We ran DFT (LDA) on GeSi₇C₂ in Cm (remark: doubtful: it includes the strain energy of another functional's geometry) and found that its ΔEf is 0.24 eV/atom.

When GST124 in I4̄m2 is calculated with DFT-PBEsol, the ΔEf is -0.01 eV/atom. In experiments on GeSb2Te4 (phase not stated), the formation enthalpy is -92 kJ/mol.

When SrCo₂Al₉ in P6/mmm is calculated with PET-OMat-S (machine-learned potential), the ΔEf is -0.40 eV/atom.

When Cs₃RhH₆ in Fm3̄m is calculated with PET-MAD-S 1.6 (machine-learned potential), the ΔEf is -0.40 eV/atom.

When LaY₄ in I4/m is calculated with MS-PBEl, the ΔEf is 0.04 eV/atom.

When CoAu₃Ta₄ in P3̄m1 is calculated with DFT-r2SCAN, the ΔEf is 0.46 eV/atom.

When HfTa₂Se₄ in C2/m is calculated with PET-OMat-S (machine-learned potential), the ΔEf is -0.87 eV/atom.

We ran DFT-PBEsol on magnesium indium sulfide in R3̄m (remark: doubtful: it includes the strain energy of another functional's geometry) and found that its ΔEf is -0.83 eV/atom.

When TaV₃Co₄Ge₄ in Cm is calculated with DFT-HSE06 (remark: doubtful: it includes the strain energy of another functional's geometry), the ΔEf is -0.18 eV/atom.

When Rb5LiSbAs in R3m is calculated with DFT-r2SCAN, the ΔEf is -0.51 eV/atom.

We ran SG4 on YCuGeS₃ in P2₁/m and found that its ΔEf is -0.98 eV/atom.

When Mg2WMo in P4mm is calculated with WC, the ΔEf is 0.28 eV/atom.

When BaLaFe₂O₅ in P4/mmm (ferromagnetic order) is calculated with DFT-PBEsol, the ΔEf is -2.29 eV/atom.

We ran DFT (LDA) on Cu₂SiSeS₂ in Cc and found that its ΔEf is -0.43 eV/atom.

We ran rev-vdW-DF2 on Ge₃Sb₂Se₃Te₃ in R3m and found that its ΔEf is -0.15 eV/atom.

When Mg2SnCdS4 in C2/m is calculated with DFT (LDA) (remark: doubtful: it includes the strain energy of another functional's geometry), the ΔEf is -1.03 eV/atom.

When TaW3Se6Te2 in P-6m2 is calculated with DFT-r2SCAN (remark: doubtful: it includes the strain energy of another functional's geometry), the ΔEf is -0.51 eV/atom.

We ran DFT-r2SCAN on WNb₂O₆ in C222 (remark: doubtful: it includes the strain energy of another functional's geometry) and found that its ΔEf is -2.13 eV/atom.

When CuZnS₂ in P3m1 is calculated with r2SCAN+D3(BJ) (remark: doubtful: it includes the strain energy of another functional's geometry), the ΔEf is -0.63 eV/atom.

We ran r2SCAN-L on SrGeH₆ in Fm3̄m and found that its ΔEf is 0.04 eV/atom.

When Ca₄Zn₂Al in R3̄m is calculated with r2SCAN+SOC (remark: doubtful: it includes the strain energy of another functional's geometry), the ΔEf is -0.16 eV/atom.

When In₃AlAs₂Sb₂ in P3m1 is calculated with DFT-r2SCAN, the ΔEf is -0.29 eV/atom.

When titanium orthosilicate in P2₁ is calculated with DFT-PBEsol, the ΔEf is -2.93 eV/atom.

We ran SG4 on Hg3Cd2Te5 in R-3m (remark: doubtful: it includes the strain energy of another functional's geometry) and found that its ΔEf is -0.13 eV/atom.